Simulation summary

Within DFT (PBE), ZrO2 (space group P42/nmc) (-1.2% biaxial strain in the (110) plane) (remark: doubtful) is found to have a harmonic mean of the directional hole effective masses of 1.488 m0.
ordered Ba₁.₅Sr₀.₅HfO₄ (space group Amm2) was studied in DFT (PBEsol) (remark: doubtful), where its electron effective mass equals 0.50 m0.